Calculated properties

| compound | symmetry | system | method | remark | result |
|---|---|---|---|---|---|
| the gas-phase dissociation TeS⁺ → Te⁺ + S | - | - | ωB97M-V//ωB97X-D3(BJ) | not checked against measurements | dissociation energy D_0 3.48 eV |
| reaction H2* → 2 H* on Al/Sc-terminated Al3Sc(111) precovered with 13.8 N per nm² | - | 1.16 nm² surface supercell | r2SCAN+rVV10//rev-vdW-DF2 | not checked against measurements; the surface itself rearranges; the layer rearranges into a lower form than its reference; the layer is metastable | ΔE_rxn (species adsorbed separately) -1.91 eV |
| gaseous SF3 | - | name: sulfur trifluoride | ωB97M-V//ωB97X-D3(BJ) | - | first adiabatic ionization energy 8.27 eV; adiabatic electron affinity (AEA) 2.94 eV |
| amorphous Al2O3 with 7.2 OH per nm² | - | reaction [C6H13S]* + MoO2Cl2 → Cl* + [C6H13S]MoO2Cl at a full inhibitor layer of hexanethiol (bound by HexSH + OH* → C6H13S* + H2O; 4.5 per nm²), 1.11 nm² cell, gas at 10 Pa | transition-state theory on ωB97M-V//r2SCAN+rVV10 | not checked against measurements; from a constrained structure, not a true saddle; one patch of a glass that a learned potential made; the slab has a lower form; with estimated vibrations | Arrhenius Ea of the reaction from the adsorbed state at 400 °C 0.46 eV; decadic logarithm of the rate coefficient in s⁻¹ for reaction out of the adsorbed state at 400 °C 9.8; log10(k_rev/s⁻¹) at 400 °C 10.9; log10 of the reaction probability per impingement at T = 400 °C -4.6 |
| Cu2O(100) with 5.6 bridging OH per nm² (a model of copper's native oxide) | - | inhibitor layer of bis(dimethylamino)dimethylsilane (bound by SiMe2(NMe2)2 + H* → SiC4H12N* + C2H7N), 1.43 nm² cell | optB88-vdW//r2SCAN+rVV10 | r2SCAN+rVV10 missed its lab check on layers' densities and losses | saturated surface coverage, with filling stopped when sites run out or the energy gain per further molecule is more than 0.5 eV below that of the first 1.4 molecules per nm² |
| CaNi2Si | P6_3/mmc | crystal structure from r2SCAN | PBEsol + Boltzmann transport with a constant mean free path | the same calculation in r2SCAN missed its lab check; so anisotropic that a polycrystal's value can lie far from the mean | low-field Hall coefficient R0 for H ∥ a at T = 295 K -1.05 ×10⁻¹⁰ m³/C; RH (ordinary, B → 0, B ∥ c, T = 295 K, negative if electron-like) 1.12 ×10⁻¹⁰ m³/C; ordinary Hall coefficient R0 in the weak-field limit at 295 K, averaged over directions (negative for electron-like carriers) -0.324 ×10⁻¹⁰ m³/C |
| diamond cubic silicon | Fd-3m | As(i) defect, spin-polarized, total moment 1 μB at charge state 0 and 0 μB at charge state -1 | r2SCAN | such values missed their lab check | reorganization energy in charge state 0, from the optimized geometry of charge state -1 0.10 eV; reorganization energy in charge state -1, from the optimized geometry of charge state 0 0.11 eV |
| SiF4 adsorbed on a free monolayer of h-BN | - | coverage 0.74 per nm², intact | r2SCAN+rVV10 | - | Q_Bader(adsorbate), net -0.02 e; adsorbate-induced shift of the vacuum level 0.02 eV |
| bare W(110) | - | reaction C5H5* + H* → CpH (ligand's removal by adsorbed hydrogen; following CpH → C5H5* + H*), 1.13 nm² cell | r2SCAN+rVV10 | - | d(H–C) at the TS (bond formed) 1.46 Å; TS bond length r(H–W), shortest of 3 bonds broken in the reaction 2.36 Å; length of the longest of 3 scissile H–W bonds in the TS geometry 4.71 Å; TS bond length r(C–W), shortest of 9 bonds broken in the reaction 2.14 Å; length of the longest of 9 scissile C–W bonds in the TS geometry 3.65 Å; lower bound on ν_imag at the transition state 925 cm⁻¹ |
| RhCl2 on Rh(111) with 9.9 preadsorbed O atoms per nm² | - | 1.01 nm² surface supercell | rev-vdW-DF2 | the layer rearranges into a higher form than its reference, and a lower one may exist; the search may have missed a lower arrangement of the layer | adsorbate net charge from Bader charge analysis 0.03 e; work function change upon adsorption, ΔΦ -0.37 eV; harmonic ν_max of the adsorbate 281 cm⁻¹ |
| gaseous AlH(NEtMe2) | - | name: (ethyldimethylamine)hydridoaluminium | ωB97M-V//ωB97X-D3(BJ) | not checked against measurements | IP_vert 6.51 eV; first adiabatic ionization energy 6.16 eV |
| aqueous conversion of [NiCl3(H2O)3]⁻ (octahedral, triplet) to [NiCl3(H2O)]⁻ (tetrahedral, triplet) | - | water in the balanced reaction taken as liquid | ωB97M-V/SMD//B3LYP-D4 with no outer waters | not checked against measurements | standard-state Gibbs free energy change (25 °C) 10.5 kJ mol⁻¹ |
| B3 aluminum phosphide | - | Co(i) defect | DD-RSH-CAM | - | distance between Co and its nearest neighbor P in the +2 charge state 2.39 Å; distance between Co and its nearest neighbor Al in the +1 charge state 2.49 Å |
| disilicon dinitride oxide | Cmc2_1 | Ta(i) defect | DD-RSH-CAM | a lower state may be missing; this method missed its lab check on levels | E_ZPL (hole capture, initial charge +1) 4.67 eV; lattice reorganization energy λ (h⁺ capture, initial q = +1) 0.86 eV; ⟨ħω⟩ (h⁺ capture, initial q = +1) 90 meV; lower bound to the Huang-Rhys S factor for hole capture at a centre in charge state +1 9.5; ΔEb (classical, nonradiative hole capture, q = +1) 4.21 eV; free-to-bound emission peak (radiative hole capture, initial q = +1) 3.81 eV |
| CH3C* → CH2C* + H* step on the Si-terminated IrSi(011) slab (axes b < a < c) | - | - | harmonic transition-state theory on optB88-vdW//rev-vdW-DF2 | the same calculation in rev-vdW-DF2 missed its lab check on barriers | log10 of the forward rate constant in s⁻¹ at 200 °C 4.1; log10 of the forward rate constant in s⁻¹ at 300 °C 5.5; log10 of the forward rate constant in s⁻¹ at 400 °C 6.5; log₁₀(k_−1/s⁻¹), reverse step, per site with θ = 1 for each reacting adsorbate, T = 300 °C 6.4 |
| 4H-silicon carbide | P6_3mc | Co(i) defect, 4H stacking, roughly C3v configuration with charge +1 and electron spin 1 | DD-PBE0 on HSE06 geometries | - | net unpaired spin on all carbon atoms combined 0.23 electrons; net unpaired spin on all cobalt atoms combined 1.62 electrons; net unpaired spin on all silicon atoms combined 0.15 electrons |